Calculated properties

## aqueous [Cu(C2H3N)(H2O)5]²⁺, octahedral, doublet, ligand bound by 1 N; ligand, in any protonation state: acetonitrile
B3LYP-D4/C-PCM with no outer waters results
bond length from Cu to the ligand's N: 1.975 Å
shortest bond length from Cu to water: 2.019 Å
longest bond length from Cu to water: 2.329 Å